DFT results

compound	system	method	E_vac − E_F [eV]
La2 Ni3 Si2	(001) slab, thickness ≈ 12 Å, indices referred to the ordered cell, Pt substituted for the outermost Ni	r2SCAN meta-GGA	4.21